Calculated properties

hexagonal ordered CoCuIn0.5Ga0.5 (P-6m2, #187) was studied in PET-OMat-S (machine-learned potential), where its formation enthalpy equals 0.11 eV atom⁻¹. trigonal TaSi3C2Ge2 (P3m1, #156) was studied in DFT (PBEsol), where its formation enthalpy equals 0.33 eV atom⁻¹. normal spinel MgGa2O4 was studied in DFT (PBEsol), where its formation enthalpy equals -2.25 eV atom⁻¹. tetragonal intermetallic Pt2AgZn (P4/mmm, #123) was studied in PET-OMAD-S (machine-learned potential), where its formation enthalpy equals -0.28 eV atom⁻¹. Within rVV10, Ga6N5As (R32) is found to have a formation enthalpy of 0.01 eV atom⁻¹. monoclinic intermetallic CoAuBi4 (C2/m, #12) was studied in SevenNet-l3i5 (machine-learned potential) (remark: doubtful: it includes the strain energy of another functional's geometry), where its formation enthalpy equals 0.09 eV atom⁻¹. Within vdW-DF-cx, orthorhombic intermetallic CoPtPdNi (Pmmm, #47) is found to have a formation enthalpy of 0.01 eV atom⁻¹. Within AM05, Y5AlN6 (P-6m2) (remark: doubtful: it includes the strain energy of another functional's geometry) is found to have a formation enthalpy of -1.43 eV atom⁻¹.